Calculated properties

The oxygen-hydrogen pair (O_F–H_i) in fluorite CaF2 (charge 0, atom: Ca with 7 F at 2.32 to 2.43 Å, 1 H at 2.33 Å and 1 O at 2.40 Å, 2.3 Å from the defect) was studied in HSE06 ΔSCF on r2SCAN geometries (remark: such values missed their lab check, which had only other elements), where its Ca 2p core-electron binding energy shift (ΔCEBE) relative to the pristine lattice equals -0.21 eV.